DFT results

| formula | space group | method | lowest optical-branch frequency at the BZ center (negative for an imaginary mode) [cm^-1] | mean electronic dielectric constant ε∞ | average lattice thermal conductivity at room temperature [W/mK] | Tr(κL)/3 at room temperature with zero isotopic mass variance [W/mK] | zero-frequency electronic refractive index (directional average) | birefringence (ne − no) |
|---|---|---|---|---|---|---|---|---|
| NbRuAs | F-43m, No. 216 | r2SCAN meta-GGA | 201.4 | 19.93 | 38.10 | 40.15 | 4.464 | 0.000 |